First-principles data

(010) InScYN₃ surface in Imm2, #44, thickness t = 9.5 Å by r²SCAN+D3(BJ)-ATM → electron affinity 2.29 eV
LiZrTa in P63/mmc by PBE → volume 18.2 Å³ per atom
cubic RuTe₂, neutral Ru antisite on the Te site (Ru_Te), supercell of 24 atoms, under tellurium-rich conditions by LDA (remark: doubtful: it includes the strain energy of another functional's geometry) → formation energy 4.66 eV
Ga4As3P in P-43m by PBE → formation energy -0.36 eV per atom
FeGeSi in Ima2 by SevenNet-0 (machine-learned potential) → formation energy -0.22 eV per atom
(101̄0) AgMg surface in R3̄m, #166, thickness t = 5.2 Å by PBEsol → mean distance to the nearest neighbour 2.744 Å, distance between the film's outermost nuclei 4.333 Å, shortest distance between two atoms 2.722 Å
(0001) hexagonal WSi₂ surface, thickness t = 8.9 Å by PBE → surface energy 1.92 J/m²
Cd4SeS2Te in Pm by PBE → mean distance from S to its 4 nearest neighbours 2.591 Å, mean distance from Se to its 4 nearest neighbours 2.691 Å
L12 InAg₃, Cu substitutional on Ag (Cu_Ag), site fraction 1/24 by r²SCAN → substitution energy 0.33 eV
(100) BaH₂ surface in Pnma, #62, thickness t = 9.9 Å by HSE06@PBE → theoretical band gap 3.79 eV
AuRb in Pm3̄m, #221, Hg substitutional on Au (Hg_Au), site fraction 1/16 by r²SCAN+D4 (remark: doubtful) → substitution energy -0.08 eV
CuMgClBr₃ in Cm, #8, two-dimensional structure, 1-layer by LDA → density of states within about 0.2 eV of the Fermi level 0.781 states/eV per atom, largest spin moment on one atom 0.000 μB
(112̄0) CoPtOSe surface in R3m, #160, thickness t = 6.1 Å by PBEsol → surface energy 0.74 J/m²
FeAl₂Co₃ in P3̄m1, #164 by WC → formation energy -0.44 eV per atom
ZrHf₂S₆ in R3̄, #148, two-dimensional structure, 1-layer by HSE06@PBE → ionization energy 6.91 eV
YAlO₃ in P3m1, #156 by HSE06@PBE → theoretical band gap 4.60 eV